Computed values

At the PBEsol ΔSCF on r2SCAN+rVV10 geometries level, a surface Ti atom (bonded to 5 N and H; 0.1 Å below the adsorbate-free surface's top heavy atom) beside intact adsorbed SiHCl3 on clean (100) surface of TiN (coverage 0.86 per nm²) (remark: its lab check passed, but had no case like this; its calibration, in a metal, may not carry over; at best metastable, as a reacted form is lower) shows a Ti 2p3/2 BE (vs. EF, one-point calibration to experiment) of 454.72 eV.